Simulation summary

PBEsol on HSE06 geometries gives Ge on Al's site next to Mg on Al's site in wurtzite AlN in P63mc (charge -1, spin 1/2, about C1 symmetry, nucleus: Mg with 4 N at 2.02 to 2.06 Å, part of the defect, 3.24 Å from the atom with the most spin) (remark: this charge is never the stable one) a C<sub>Q</sub>(²⁵Mg) of 2.69 MHz and a net unpaired spin inside the atomic Voronoi polyhedron of 0.001 electrons.
PBEsol on HSE06 geometries gives Mg<sub>C</sub>-Sn<sub>C</sub> in diamond (carbon) (charge +2, spin 1, about C3v symmetry, nucleus: Mg with 9 C at 1.82 to 2.05 Å and 1 Sn at 2.25 Å, part of the defect, 3.73 Å from the atom with the most spin) (remark: probably depends on the cell's size) a C<sub>Q</sub>(²⁵Mg) of 5.80 MHz and a net unpaired spin inside the atomic Voronoi polyhedron of 0.030 electrons.
PBEsol on HSE06 geometries predicts that Al on Ga's site next to Mg on Ga's site in wurtzite GaN in P63mc (charge 0, spin 1/2, about C1 symmetry, nucleus: Mg with 4 N at 2.04 to 2.05 Å, part of the defect, 2.05 Å from the atom with the most spin) (remark: may not be the lowest state of this charge; not fully relaxed; the cell is far too small for this state; not a gapped ground state in this method) has a C<sub>Q</sub>(²⁵Mg) of -0.86 MHz and a net unpaired spin inside the atomic Voronoi polyhedron of 0.002 electrons.
HSE06 predicts that Al on Mg's site next to Ti on Mg's site in MgO in Fm-3m (charge +1, spin 1, about C2v symmetry, nucleus: Mg with 6 O at 2.09 to 2.30 Å, 2.98 Å from the atom with the most spin, mean of 2 alike) has a C<sub>Q</sub>(²⁵Mg) of 6.00 MHz, an asymmetry parameter η of 0.18, a net unpaired spin inside the atomic Voronoi polyhedron of 0.011 electrons and a d-projected spin magnetization within the atom's PAW sphere of 0.001 electrons.